Simulation summary

DFT (PBEsol) predicts that HfSnSe3S [P1] has a mixing energy relative to HfSnS4 and HfSnSe4 in the Pc structure of 8.895 meV/atom.

DFT (PBEsol) predicts that ordered HfSnSe0.5S3.5 [P1] has a mixing energy relative to HfSnS4 and HfSnSe4 in the Pc structure of 8.954 meV/atom.